Computed values

compound	space group	system	method	remark	result
amorphous InGaZnO4 (cooled at 270 K/ps)	-	hydroxyl's H at interstitial H (charge +1)	HSE06 on r2SCAN geometries	such values missed their lab check, which had only other elements; a learned potential made the glass; some sites include a lasting rearrangement of the glass	size of the quadrupole coupling C_Q of ²H (mean over the 6 sites where its O is bonded to 1 In, 1 Ga and 1 Zn) 0.236 MHz; unsigned quadrupolar coupling C_Q of the ²H nucleus, average of the 5 sites where its oxygen atom has bonds to 1 In and 2 Zn 0.245 MHz
α-quartz SiO2	P3221	Cd on Si's site, charge -2	DFT (r2SCAN)	-	4-atom average of the O net atomic charge (Bader) at 2.1 Å from the defect center -1.50 e; 4-atom average of the Si net atomic charge (Bader) at 3.2 Å from the defect center 3.20 e; Bader charge of one O atom 3.4 Å from the defect center -1.62 e; 4-atom average of the O net atomic charge (Bader) at 3.5 Å from the defect center -1.62 e; Bader charge of one O atom 3.6 Å from the defect center -1.62 e; Bader charge of one O atom 4.0 Å from the defect center -1.61 e